Computed values

1. O4 Si1 Sn1 (Pnc2): PBE+D3 (remark: doubtful: it includes the strain energy of another functional's geometry) energy relative to the composition-weighted average of SnO₂ and SiO₂ in their Pbcn forms 105.7 meV per atom